{"compound": "Cu2FCl", "space_group": "P4/mmm, no. 123", "method": "DFT (LDA)", "remark": "doubtful", "average DOS within approximately ±0.2 eV of the Fermi level [states/eV per atom]": 0.043}
{"compound": "NbO2", "space_group": "I41/amd", "system": "-3% biaxial strain in the (001) plane", "method": "DFT-PBE", "average DOS within approximately ±0.2 eV of the Fermi level [states/eV per atom]": 0.213, "energy relative to the unstrained structure [meV per atom]": 51.04, "average of the two in-plane principal stresses (tension taken as positive) [GPa]": -24.56}
{"compound": "CoAgCu2", "space_group": "C2/m", "system": "+3% biaxial strain in the (001) plane", "method": "DFT-PBE", "average DOS within approximately ±0.2 eV of the Fermi level [states/eV per atom]": 0.900, "average electron speed at the Fermi level [10⁵ m/s]": 2.770, "spin polarization near the Fermi level [%]": -65.04, "maximum local spin moment [μ_B]": 1.618, "energy relative to the unstrained structure [meV per atom]": 9.691, "average of the two in-plane principal stresses (tension taken as positive) [GPa]": 3.920}
{"compound": "TlZnScC2", "space_group": "P-4m2, no. 115", "method": "DFT (LDA)", "remark": "doubtful", "average DOS within approximately ±0.2 eV of the Fermi level [states/eV per atom]": 0.188}
{"compound": "Y2PdInSn4", "space_group": "P4/mmm", "method": "DFT-r2SCAN", "average DOS within approximately ±0.2 eV of the Fermi level [states/eV per atom]": 0.456}
{"compound": "layered MoLiO2", "space_group": "R-3m, no. 166", "method": "DFT-PBEsol", "average DOS within approximately ±0.2 eV of the Fermi level [states/eV per atom]": 0.247, "average electron speed at the Fermi level [10⁵ m/s]": 6.701}
{"compound": "MoLiN2", "space_group": "R3m, no. 160", "system": "biaxial ε_∥ = +2%, (10-10) plane", "method": "DFT (LDA)", "average DOS within approximately ±0.2 eV of the Fermi level [states/eV per atom]": 0.644, "average electron speed at the Fermi level [10⁵ m/s]": 2.881}
{"compound": "ReMoP2Cl2", "space_group": "Cm, no. 8", "system": "biaxial ε_∥ = -1.5%, (100) plane", "method": "PBE+D3(BJ)", "average DOS within approximately ±0.2 eV of the Fermi level [states/eV per atom]": 0.478, "energy relative to the unstrained structure [meV per atom]": 5.464, "average of the two in-plane principal stresses (tension taken as positive) [GPa]": -3.217}
{"compound": "MnTiSr2O6", "space_group": "P4/mmm, no. 123", "system": "biaxial ε_∥ = +1.6%, (001) plane", "method": "DFT-PBEsol", "remark": "not the ground state; doubtful", "average DOS within approximately ±0.2 eV of the Fermi level [states/eV per atom]": 0.107, "spin polarization near the Fermi level [%]": 95.89}
{"compound": "Pb4SiIBr3", "space_group": "P-43m, no. 215", "method": "DFT-PBE", "remark": "doubtful", "average DOS within approximately ±0.2 eV of the Fermi level [states/eV per atom]": 0.314}
{"compound": "Ni4N", "space_group": "P-43m, no. 215", "system": "biaxial ε_∥ = +1%, (001) plane", "method": "DFT-PBEsol", "average DOS within approximately ±0.2 eV of the Fermi level [states/eV per atom]": 0.890, "energy relative to the unstrained structure [meV per atom]": 0.061, "average of the two in-plane principal stresses (tension taken as positive) [GPa]": 0.116}
{"compound": "fcc Fe", "method": "DFT-r2SCAN", "remark": "not the ground state", "average DOS within approximately ±0.2 eV of the Fermi level [states/eV per atom]": 0.794, "average electron speed at the Fermi level [10⁵ m/s]": 4.516, "spin polarization near the Fermi level [%]": -66.72, "maximum local spin moment [μ_B]": 2.938, "observed": "ordered moment 0.7 μB (γ (fcc), for Fe, approximate, metastable γ-Fe at low temperature)"}
{"compound": "TiHfSe2Te2", "space_group": "P3m1, no. 156", "method": "rev-vdW-DF2", "average DOS within approximately ±0.2 eV of the Fermi level [states/eV per atom]": 0.324}
{"compound": "NbWO4", "space_group": "Cmmm, no. 65", "method": "DFT-PBEsol", "average DOS within approximately ±0.2 eV of the Fermi level [states/eV per atom]": 0.499}
{"compound": "NbN", "space_group": "P63mc, no. 186", "method": "revPBE", "average DOS within approximately ±0.2 eV of the Fermi level [states/eV per atom]": 0.298, "average electron speed at the Fermi level [10⁵ m/s]": 3.245}
{"compound": "Cd2SnTe3", "space_group": "I4/mmm, no. 139", "system": "constrained to the SnGe2Te3 lattice", "method": "PBE+rVV10L", "average DOS within approximately ±0.2 eV of the Fermi level [states/eV per atom]": 0.278}